{"compound": "PdCoCrSrP3", "space_group": "Pnnm, orthorhombic", "method": "r2SCAN", "density [g/cm³]": 5.36, "energy above competing phases [meV/atom]": 179, "cohesive energy [eV/atom]": 4.09, "states at Fermi level [per eV per atom]": 0.33}
{"compound": "zinc-blende SnC", "method": "r²SCAN+rVV10", "density [g/cm³]": 6.80, "energy above competing phases [meV/atom]": 713, "cohesive energy [eV/atom]": 4.87}